First-principles data

According to GGA-PBEsol, a Fe$_2$Ru$_2$V$_3$(0001) slab (R-3m) (17.7 Å thin film) has a DOS within ~0.2 eV of E$_F$ of 1.131 states/eV per atom, a spin polarisation of the electronic states near the Fermi level of -7.60 % and a largest atomic spin magnetic moment of 1.850 μ_B. At the MVS level, an AlCaMgZn$_2$(100) slab (I-4m2) (8.4 Å thin film) shows a DOS within ~0.2 eV of E$_F$ of 0.516 states/eV per atom. At the r²SCAN+D3(BJ)+SOC level, the (11-20) surface of PtPd3 (P-6m2) (5.5 Å film) shows a DOS within ~0.2 eV of E$_F$ of 1.693 states/eV per atom. According to HSE, a (001) film of PdIn (about 10 Å thick, with Sn for the outermost In) (remark: doubtful) has a DOS within ~0.2 eV of E$_F$ of 0.293 states/eV per atom. At the GGA-PBEsol level, the (100) surface of RbNa2NiO2 (I4/mmm) (4.6 Å film) shows a DOS within ~0.2 eV of E$_F$ of 0.841 states/eV per atom, a spin polarisation of the electronic states near the Fermi level of -89.51 % and a largest atomic spin magnetic moment of 0.763 μ_B. At the r²SCAN level, an Al$_5$Cu(110) slab (Pmmm) (11.2 Å thin film) (remark: doubtful) shows a DOS within ~0.2 eV of E$_F$ of 0.393 states/eV per atom. At the SCAN+rVV10 level, Pt$_3$W (P6$_3$/mmc) shows a DOS within ~0.2 eV of E$_F$ of 0.514 states/eV per atom. At the rev-vdW-DF2 level, an AgGe$_2$Hf(100) slab (P4/nmm) (7.7 Å thin film) shows a DOS within ~0.2 eV of E$_F$ of 0.567 states/eV per atom. At the r²SCAN level, the (010) surface of ZrPdGe (P21/m) (5.9 Å film) shows a DOS within ~0.2 eV of E$_F$ of 0.575 states/eV per atom. According to r²SCAN, a Pd$_5$Ti$_2$(001) slab (C2/c) (7.1 Å thin film) has a DOS within ~0.2 eV of E$_F$ of 0.690 states/eV per atom. At the r²SCAN level, Pd2PtSn2 (Cmc21) shows a DOS within ~0.2 eV of E$_F$ of 0.321 states/eV per atom. At the HSE level, BiIn (P-6m2) shows a DOS within ~0.2 eV of E$_F$ of 0.447 states/eV per atom and an average electron speed at the Fermi level of 12.00 10⁵ m/s. According to HSE, an AlMn$_2$Si(100) slab (I4/mmm) (3.7 Å thin film) (remark: doubtful) has a DOS within ~0.2 eV of E$_F$ of 0.324 states/eV per atom and a spin polarisation of the electronic states near the Fermi level of 30.20 %. According to r²SCAN, a slab model of the (100) surface of P$_4$SY$_5$ (~9 Å thick ({310} of the parent cubic lattice), outermost Y replaced by In) has a DOS within ~0.2 eV of E$_F$ of 0.213 states/eV per atom. According to HSE, Au$_3$Pt (P-6m2) has a DOS within ~0.2 eV of E$_F$ of 0.306 states/eV per atom and an average electron speed at the Fermi level of 11.36 10⁵ m/s. At the r²SCAN+D3(BJ) level, V5Al4 (I4/mmm) shows a DOS within ~0.2 eV of E$_F$ of 0.527 states/eV per atom. According to HSE, a (100) film of Zr2ZnAl (about 11 Å thick ({110} on the underlying tetragonal axes)) has a DOS within ~0.2 eV of E$_F$ of 0.738 states/eV per atom. At the HSE level, a FeNb$_8$(010) slab (Fmmm) (19.4 Å thin film) shows a DOS within ~0.2 eV of E$_F$ of 0.726 states/eV per atom. According to HSEsol, MnFeCoNi (I-4m2) has a DOS within ~0.2 eV of E$_F$ of 0.415 states/eV per atom, a spin polarisation of the electronic states near the Fermi level of -49.85 % and a largest atomic spin magnetic moment of 3.643 μ_B. According to PBEsol+D3(BJ), the (10-10) surface of Bi (P63/mmc) (9.3 Å film) (remark: doubtful) has a DOS within ~0.2 eV of E$_F$ of 0.213 states/eV per atom. According to HSE, Ni4Al (I4/m) has a DOS within ~0.2 eV of E$_F$ of 0.521 states/eV per atom. At the GGA-PBEsol level, a LiNbO3-type LiO$_3$Re(11-20) slab (10.1 Å thin film) shows a DOS within ~0.2 eV of E$_F$ of 0.431 states/eV per atom. At the vdW-DF-cx level, Au$_3$CuIn (Pmmn) shows a DOS within ~0.2 eV of E$_F$ of 0.361 states/eV per atom. According to GGA-PBEsol, an AgAuBaMg(11-20) slab (R3m) (7.1 Å thin film) (remark: doubtful) has a DOS within ~0.2 eV of E$_F$ of 0.538 states/eV per atom. According to HISS, the (100) surface of MgPt2Si2 (C2/m) (9.9 Å film) has a DOS within ~0.2 eV of E$_F$ of 0.191 states/eV per atom. According to r²SCAN, Nb (Fd-3m) has a DOS within ~0.2 eV of E$_F$ of 0.964 states/eV per atom. At the HISS level, an Au$_2$SnSrZn(100) slab (I-4m2) (11.0 Å thin film) shows a DOS within ~0.2 eV of E$_F$ of 0.363 states/eV per atom. At the AM05 level, AuGa$_3$Sc$_2$ (P3m1) shows a DOS within ~0.2 eV of E$_F$ of 0.255 states/eV per atom. According to GGA-PBEsol, the (101) surface of Ru4AuAl5 (P4/mmm) (8.9 Å film) has a DOS within ~0.2 eV of E$_F$ of 0.680 states/eV per atom. According to HSE, a Ge$_2$Hf(0001) slab (P6$_2$22) (11.6 Å thin film) (remark: doubtful) has a DOS within ~0.2 eV of E$_F$ of 0.395 states/eV per atom. According to r²SCAN+SOC, a La$_4$Se$_5$Y(001) slab (I4/m) (6.0 Å thin film) has a DOS within ~0.2 eV of E$_F$ of 0.414 states/eV per atom. At the HISS level, a Hf$_2$N$_6$ScZr$_3$(010) slab (C2/m) (4.8 Å thin film) shows a DOS within ~0.2 eV of E$_F$ of 0.438 states/eV per atom.